Calculated properties

When tetragonal TiSrO₃ (I4/mcm) is calculated with rigid-ion Morse (force field), the structural energy difference relative to the P4/mbm form is 0.00 meV atom⁻¹.